{"formula": "ZrSnF₆", "sg": "P2/c, no. 13", "case": "point defect Hᵢ", "xc": "DD-RSH-CAM", "remark": "further charges may be stable", "(+/-) CTL above the VBM [eV]": 4.10, "(+/-) CTL below the CBM [eV]": 2.48}
{"formula": "tetradymite (Bi₂Te₂S)", "sg": "R3̄m, no. 166", "case": "point defect V(Te)", "xc": "r2SCAN+rVV10 with HSE06 band edges", "remark": "further charges may be stable", "(2+/0) CTL above the VBM [eV]": 0.58, "(2+/0) CTL below the CBM [eV]": 0.20}
{"formula": "Cs2CdSn3Se8", "sg": "P212121", "case": "Al on Sn's site, site 4a at 0.23 0.43 0.98", "xc": "r2SCAN+rVV10 with HSE06 band edges", "remark": "further charges may be stable", "(0/-) CTL above the VBM [eV]": 0.75, "(0/-) CTL below the CBM [eV]": 1.27}
{"formula": "Sr3Ga2O6", "sg": "I4/mmm", "case": "Sr on Ga's site", "xc": "r2SCAN with HSE06 band edges", "(0/-) CTL above the VBM [eV]": 0.94, "(0/-) CTL below the CBM [eV]": 1.91}
{"formula": "Au₂O₃", "sg": "Fdd2, no. 43", "case": "point defect V(Au)", "xc": "DFT-HSE06", "remark": "further charges may be stable", "(+/0) CTL above the VBM [eV]": 0.80, "(+/0) CTL below the CBM [eV]": 1.71, "(0/-) CTL above the VBM [eV]": 1.34, "(0/-) CTL below the CBM [eV]": 1.17, "(-/2-) CTL above the VBM [eV]": 1.95, "(-/2-) CTL below the CBM [eV]": 0.56}
{"formula": "LaSeF", "sg": "P63/mmc", "case": "interstitial Se", "xc": "DFT-HSE06", "(2+/0) CTL above the VBM [eV]": 0.57, "(2+/0) CTL below the CBM [eV]": 2.06}
{"formula": "Si-I", "case": "As(Si)-Cᵢ associate", "xc": "DFT-r2SCAN", "remark": "at or just beyond a band edge in HSE06", "(2+/+) CTL above the VBM [eV]": -0.26}
{"formula": "ordered CdSe₀.₅S₀.₅", "sg": "P4̄m2, no. 115", "case": "point defect In(Cd)", "xc": "r2SCAN+rVV10 with HSE06 band edges", "(+/0) CTL above the VBM [eV]": 1.74, "(+/0) CTL below the CBM [eV]": 0.02}
{"formula": "beta-Si₃N₄", "case": "Si(N)-V(N) associate", "xc": "DFT-HSE06", "(3+/2+) CTL above the VBM [eV]": 0.10, "(3+/2+) CTL below the CBM [eV]": 5.68, "(2+/+) CTL above the VBM [eV]": 1.73, "(2+/+) CTL below the CBM [eV]": 4.05, "(+/0) CTL above the VBM [eV]": 1.84, "(+/0) CTL below the CBM [eV]": 3.93}
{"formula": "Os₂Si₃", "sg": "Pbcn, no. 60", "case": "point defect Al(Si), Wyckoff position 8d at (0.18, 0.06, 0.59)", "xc": "DD-RSH-CAM", "(0/-) CTL above the VBM [eV]": 0.00, "(0/-) CTL below the CBM [eV]": 1.17}
{"formula": "PtTeSe₄", "sg": "C2/m, no. 12", "case": "point defect F(Se), 4i site at (0.13, 0, 0.35)", "xc": "r2SCAN+rVV10 with HSE06 band edges", "(+/-) CTL above the VBM [eV]": 0.11, "(+/-) CTL below the CBM [eV]": 0.31}
{"formula": "SrZrF₆", "sg": "Cmme, no. 67", "case": "point defect Zrᵢ", "xc": "r2SCAN with HSE06 band edges", "remark": "further charges may be stable", "(4+/3+) CTL above the VBM [eV]": 4.37, "(4+/3+) CTL below the CBM [eV]": 4.36, "(3+/2+) CTL above the VBM [eV]": 5.18, "(3+/2+) CTL below the CBM [eV]": 3.54, "(2+/+) CTL above the VBM [eV]": 7.10, "(2+/+) CTL below the CBM [eV]": 1.62}
{"formula": "CuHgSCl", "sg": "Pmma, no. 51", "case": "point defect V(Cl), 2e site (0.25, 0, 0.06)", "xc": "r2SCAN+rVV10 with HSE06 band edges", "(+/-) CTL above the VBM [eV]": 0.99, "(+/-) CTL below the CBM [eV]": 1.06}
{"formula": "GeSeS", "sg": "P2₁/c, no. 14", "case": "point defect Se(Ge)", "xc": "DFT-HSE06", "remark": "further charges may be stable", "(2+/0) CTL above the VBM [eV]": 0.84, "(2+/0) CTL below the CBM [eV]": 1.78}
{"formula": "quartz (SiO₂)", "sg": "P3₂21, no. 154", "case": "V(O)-V(Si) associate", "xc": "DFT-r2SCAN", "(0/-) CTL above the VBM [eV]": 2.62}
{"formula": "3R-WSe2", "sg": "R3m", "case": "As on Se's site, site 3a at 0 0 0.25", "xc": "r2SCAN+rVV10 with HSE06 band edges", "(0/-) CTL above the VBM [eV]": 0.09, "(0/-) CTL below the CBM [eV]": 1.45}
{"formula": "BaZn(BO₃)F", "sg": "P6̄, no. 174", "case": "point defect V(O)", "xc": "DD-RSH-CAM", "remark": "further charges may be stable", "(2+/0) CTL above the VBM [eV]": 4.72, "(2+/0) CTL below the CBM [eV]": 3.03}
{"formula": "ZnSc₂O₄ spinel", "case": "point defect Hᵢ", "xc": "DFT-HSE06", "(+/-) CTL above the VBM [eV]": 4.17, "(+/-) CTL below the CBM [eV]": 0.71}
{"formula": "AgAlO₂", "sg": "P6₃/mmc, no. 194", "case": "point defect Alᵢ", "xc": "r2SCAN with HSE06 band edges", "remark": "further charges may be stable", "(3+/2+) CTL above the VBM [eV]": 0.91, "(3+/2+) CTL below the CBM [eV]": 1.93, "(2+/+) CTL above the VBM [eV]": 1.38, "(2+/+) CTL below the CBM [eV]": 1.46}
{"formula": "ordered Mg₀.₅Zn₀.₅Se", "sg": "Pna2₁, no. 33", "case": "point defect Al(Mg)", "xc": "DD-RSH-CAM", "remark": "further charges may be stable", "(+/-) CTL above the VBM [eV]": 3.85, "(+/-) CTL below the CBM [eV]": 0.07}
{"formula": "rutile GeO2", "sg": "P42/mnm", "case": "Ga on Ge's site next to N on O's site", "xc": "DFT-r2SCAN", "(-/2-) CTL above the VBM [eV]": 2.06}
{"formula": "Cu₂BeSiS₄", "sg": "I4̄2m, no. 121", "case": "point defect V(Cu)", "xc": "r2SCAN with HSE06 band edges", "(0/-) CTL above the VBM [eV]": 0.15, "(0/-) CTL below the CBM [eV]": 2.56}
{"formula": "BeZnSn₂As₄", "sg": "I4̄, no. 82", "case": "point defect Zn(Sn), site 2b, x/a = 0, y/b = 0, z/c = 0.5", "xc": "r2SCAN with HSE06 band edges", "remark": "further charges may be stable", "(0/-) CTL above the VBM [eV]": 0.03, "(0/-) CTL below the CBM [eV]": 1.12, "(-/2-) CTL above the VBM [eV]": 0.10, "(-/2-) CTL below the CBM [eV]": 1.05}
{"formula": "TiSnO₃", "sg": "P2₁/m, no. 11", "case": "point defect V(Ti)", "xc": "r2SCAN+rVV10 with HSE06 band edges", "remark": "further charges may be stable", "(+/0) CTL above the VBM [eV]": 0.38, "(+/0) CTL below the CBM [eV]": 2.70, "(0/2-) CTL above the VBM [eV]": 0.71, "(0/2-) CTL below the CBM [eV]": 2.38, "(2-/4-) CTL above the VBM [eV]": 2.17, "(2-/4-) CTL below the CBM [eV]": 0.92}